Simulation summary

Q: What does r2SCAN give for Sc6WSb2 (space group P-62m)?
A: The elastic constant C11 is 140 GPa, the elastic constant C12 is 52.3 GPa, the elastic constant C13 is 49.7 GPa, the elastic constant C33 is 114 GPa and the elastic constant C44 is 59.0 GPa.

Task: estimate the r2SCAN result for LiLaRuH6 (space group P3m1).
Answer: convex hull distance ΔE_hull 61 meV/atom, cohesive energy (E_coh) 3.41 eV per atom and density 4.72 g/cc

Task: estimate the r2SCAN result for Fe2Co2Al (space group R-3m).
Answer: ρλ along the worst axis 11.5 ×10⁻¹⁶ Ω m² and charge-current spin polarization Pj 75 %

Task: estimate the r²SCAN+U result for GaAlCr2O6 (space group R3).
Answer: G 125 GPa, Young's modulus E 319 GPa, lateral contraction ratio ν 0.28, density 5.22 g/cc, bulk modulus (K) 238 GPa and universal anisotropy index A^U 0.02

Q: What does r2SCAN give for Zr3Au2Ga4 (space group C2/m)?
A: The ρλ along the worst axis is 23.4 ×10⁻¹⁶ Ω m².

Task: estimate the r²SCAN+U result for BaCrAsO6 (space group P312).
Answer: average net Bader charge per Ba atom 1.71 e, average net Bader charge per Cr atom 2.19 e, average net Bader charge per As atom 2.86 e and average net Bader charge per O atom -1.13 e

Q: What does r2SCAN give for CaAu3InAl (space group C2/c)?
A: The spectral reflectance R(λ) at 450 nm is 68 %, the spectral reflectance R(λ) at 550 nm is 71 %, the spectral reflectance R(λ) at 633 nm is 72 % and the spectral reflectance R(λ) at 650 nm is 72 %.

Q: What does r²SCAN+rVV10 give for PuHBrCl (space group R3m)?
A: The occupied Br 4p band centre relative to the VBM is -3.43 eV, the number of electrons in occupied 3p states per Cl atom is 5.3 and the occupied Cl 3p band centre relative to the VBM is -4.38 eV.

Q: What does r²SCAN+rVV10 give for BiSF (space group Pnma)?
A: The linear pressure coefficient of Eg is -13.7 meV/GPa, the theoretical slope of Eg versus the natural logarithm of volume is 0.61 eV, the theoretical direct-gap volume deformation potential aV is 0.68 eV and the bulk modulus (K) is 44.8 GPa.

Task: estimate the r2SCAN result for Y2Pd3AuGa4 (space group P-4m2).
Answer: Pd–Ga nearest-neighbor distance 2.42 angstrom, Au–Ga nearest-neighbor distance 2.55 angstrom and Y–Pd nearest-neighbor distance 3.20 angstrom

Task: estimate the r2SCAN result for La2Pt4Zn3Ge (space group P-4m2).
Answer: number of electrons in occupied 3d states per Zn atom 10, EF-referenced center of mass of the occupied Zn 3d partial DOS -7.34 eV, number of electrons in occupied 4s states per Ge atom 1.5, EF-referenced center of mass of the occupied Ge 4s partial DOS -8.98 eV, number of electrons in occupied 4p states per Ge atom 3.0 and EF-referenced center of mass of the occupied Ge 4p partial DOS -3.41 eV

Task: estimate the r2SCAN result for LaMg7Ag5 (space group Imm2).
Answer: spectral reflectance R(λ) at 450 nm 59 %, spectral reflectance R(λ) at 550 nm 71 %, spectral reflectance R(λ) at 633 nm 74 % and spectral reflectance R(λ) at 650 nm 75 %

Q: What does r2SCAN give for TiTa4Nb4 (space group I4/mmm)?
A: The E_form is 0.02 eV per atom.

Q: What does r2SCAN give for CrFe2 (space group P-3m1)?
A: The partial DOS of Cr 3d states at EF per eV and Cr atom is 1.29 and the partial DOS of Fe 3d states at EF per eV and Fe atom is 0.45.

Task: estimate the r²SCAN+rVV10 result for KAg3TiS4 (space group P-43m).
Answer: number of electrons in occupied 3p states per S atom 4.9 and occupied S 3p band centre relative to the VBM -3.02 eV

Q: What does r2SCAN give for Y2Zn3In3 (space group Pmmm)?
A: The E_form is -0.40 eV per atom.

Q: What does r2SCAN give for Ca2Mo2Si2C (space group C2/m)?
A: The mean Ca Bader volume is 13.3 Å³, the mean Mo Bader volume is 18.1 Å³, the mean Si Bader volume is 24.1 Å³ and the mean C Bader volume is 16.7 Å³.

Q: What does r2SCAN give for Sn-119 Mossbauer data on MgSn4 (space group I4/mmm)?
A: The Sn IS vs. CaSnO3 or SnO2 is 2.27 mm/s, the nuclear quadrupole splitting of Sn is 1.09 mm/s, the electric field gradient (EFG) Vzz at tin nuclei is -12.0 ×10²¹ V/m² and the asymmetry parameter η of the Sn EFG tensor is 0.75.

Q: What does r²SCAN+U give for Tutton salt Cs2Ni(SO4)2·6H2O?
A: The nickel site moment is 1.74 μ_B.

Task: estimate the r2SCAN result for CrMn6Al5 (space group Cmmm).
Answer: number of electrons in occupied 3d states per Cr atom 5.0, EF-referenced center of mass of the occupied Cr 3d partial DOS -2.57 eV, number of electrons in occupied 3d states per Mn atom 5.8, EF-referenced center of mass of the occupied Mn 3d partial DOS -2.40 eV, number of electrons in occupied 3p states per Al atom 2.5 and EF-referenced center of mass of the occupied Al 3p partial DOS -3.60 eV

Q: What does r2SCAN give for Ti3Co4In (space group P4/mmm)?
A: The electric field gradient (EFG) Vzz at cobalt nuclei is 1.76 ×10²¹ V/m², the asymmetry parameter η of the Co EFG tensor is 0.61, the modulus of the cobalt nuclear quadrupole coupling e²Qq/h is 17.9 MHz, the highest ν_NQR(Co) is 3.68 MHz, the electric field gradient (EFG) Vzz at indium nuclei is 1.23 ×10²¹ V/m² and the asymmetry parameter η of the In EFG tensor is 0.00.

Q: What does r2SCAN give for Ag6Au5Zn (space group Immm)?
A: The average interband contribution to Im(ε) in the 800–2500 nm range is 15.

Task: estimate the r²SCAN + spin-orbit coupling result for C20H26CdN4O12S2 (space group P-1).
Answer: spin splitting ΔEVB 0.00 meV, spin-splitting parameter α of the valence band 0.00 eV Å, energy separation of the spin-split conduction bands 0.00 meV and conduction-band spin-splitting coefficient α 0.00 eV Å

Task: estimate the HSE06 result for Rb2Sn(PO4)2 (space group P-3).
Answer: theoretical smallest direct gap 5.85 eV, theoretical SOC-corrected band gap 5.84 eV and theoretical minimum direct band gap with spin-orbit coupling 5.84 eV